Computed values

## conversion of adsorbed Ru(acac)2(CO)2 into adsorbed Ru(acac)2(CO) plus adsorbed CO on Ru(0001) covered beforehand with 13.2 Al per nm², 1.59 nm² cell, acac: acetylacetonate
rev-vdW-DF2 results
remark: this method missed its lab check on clean surfaces' barriers; the barrier may be far too high, as the path may not begin at the reactant's lowest pose; the surface itself rearranges; the search may have missed a lower arrangement of the layer; it binds differently on the clean surface
energy of the transition state less that on the clean surface, both relative to the gas: 0.90 eV

## the reaction AlCl3* → AlCl2* + Cl* on Al/Sc-terminated Al3Sc(111) precovered with 4.3 N(CH3)2 per nm², 1.16 nm² cell
r2SCAN+rVV10//rev-vdW-DF2 results
remark: the same calculation in rev-vdW-DF2 missed its lab check on clean surfaces' barriers; the saddle has no imaginary mode on a rigid slab; the surface itself rearranges; it binds differently on the clean surface
energy of the transition state less that on the clean surface, both relative to the gas: 0.73 eV

## the reaction Cu(dmap)2* → Cu(CH3N(CH3)CH2C(CH3)O)(dmap)* + H* on Al-terminated θ-CuAl2(001) precovered with 15.9 Al per nm², 1.83 nm² cell, dmap: 1-dimethylamino-2-propoxide
rev-vdW-DF2 results
remark: this method missed its lab check on clean surfaces' barriers; the clean surface was searched harder than the layer; it binds differently on the clean surface
energy of the transition state less that on the clean surface, both relative to the gas: 0.51 eV

## elementary step MoOCl4* → MoCl4* + O* on the Si-terminated (110) surface of Mo3Si at a preadsorbed Si coverage of 8.9 nm⁻², surface cell area 1.35 nm²
RPBE//rev-vdW-DF2 results
remark: the surface itself rearranges; only an estimate, as no saddle converged; it binds differently on the clean surface
energy of the transition state less that on the clean surface, both relative to the gas: 1.36 eV

## the reaction CH3OH* → CH3O* + H* on Ir(111) precovered with 1.9 (MeCp) per nm², 1.61 nm² cell
RPBE//rev-vdW-DF2 results
remark: it binds differently on the clean surface; the clean surface's cell may differ in width
energy of the transition state less that on the clean surface, both relative to the gas: 0.21 eV

## reaction SiH3Cl* → SiH3* + Cl* on Si-terminated MnP-type RhSi(011) (axes b < a < c) precovered with 8.8 Cl per nm², surface cell area 1.58 nm²
RPBE//rev-vdW-DF2 results
remark: it binds differently on the clean surface; the clean surface's value is doubtful
energy of the transition state less that on the clean surface, both relative to the gas: 2.76 eV

## reaction Ru(C6H6)(chd)* → Ru(cyclo[CCHCHCHCHCH])(chd)* + H* on Al-terminated RuAl(100) precovered with 1.9 CH3CH(CH2)CH3 per nm², 1.61 nm² cell, chd: 1,3-cyclohexadiene
optB88-vdW//rev-vdW-DF2 results
remark: the same calculation in rev-vdW-DF2 missed its lab check on clean surfaces' barriers; the barrier may be too low, as DFT didn't follow the whole path; it binds differently on the clean surface
energy of the transition state less that on the clean surface, both relative to the gas: -0.40 eV

## bond cleavage in N2O* to yield NO* and N* on Mo(110) with an acetylacetonate adlayer of 2.3 ligands nm⁻², 1.75 nm² cell, acac: acetylacetonate
RPBE//rev-vdW-DF2 results
remark: the layer has a lower arrangement that the search missed; the barrier may be too high, as the path starts above the reactants' lowest state; the layer rearranges into a higher form than its reference, and a lower one may exist; the clean surface's cell may differ in width; the clean surface's value is doubtful
energy of the transition state less that on the clean surface, both relative to the gas: 0.57 eV

## reaction Rh(acac)(cod)* → Rh(cod)* + acac* on Rh(111) precovered with 2.5 CH3 per nm², 1.57 nm² cell, acac: acetylacetonate, cod: 1,5-cyclooctadiene
rev-vdW-DF2 results
remark: this method missed its lab check on clean surfaces' barriers; the layer rearranges into a higher form than its reference, and a lower one may exist; the search may have missed a lower arrangement of the layer; DFT didn't follow the whole path; the clean surface's value is doubtful
energy of the transition state less that on the clean surface, both relative to the gas: 0.31 eV

## the reaction Si2H6* → SiH3SiH2* + H* on Ni/Si-terminated NiSi(111) precovered with 1.9 (EtCp) per nm², 1.54 nm² cell
rev-vdW-DF2 results
remark: this method missed its lab check on clean surfaces' barriers; it binds differently on the clean surface; the clean surface's cell may differ in width; the clean surface's value is doubtful
energy of the transition state less that on the clean surface, both relative to the gas: 0.08 eV

## SiH3CH3* dissociation to SiH2CH3* + H* over I-precovered (5.9 nm⁻²), Si-terminated C54-TiSi2(111), surface cell area 1.36 nm²
optB88-vdW//rev-vdW-DF2 results
remark: the same calculation in rev-vdW-DF2 missed its lab check on clean surfaces' barriers; the layer has a lower arrangement that the search missed; the layer rearranges into a higher form than its reference, and a lower one may exist; it binds differently on the clean surface; the clean surface's value is doubtful
energy of the transition state less that on the clean surface, both relative to the gas: 0.79 eV

## surface reaction SiH3Cl* → SiH2Cl* + H* on CsCl-type RuSi (110), Ru/Si-terminated, carrying 13.4 O per nm² beforehand, surface cell area 0.97 nm²
r2SCAN+rVV10//rev-vdW-DF2 results
remark: the same calculation in rev-vdW-DF2 missed its lab check on clean surfaces' barriers; the layer has a lower arrangement that the search missed; the surface itself rearranges; counts from the reactant's rearranged layer; may include a further rebuilding of the surface; it binds differently on the clean surface
energy of the transition state less that on the clean surface, both relative to the gas: 2.64 eV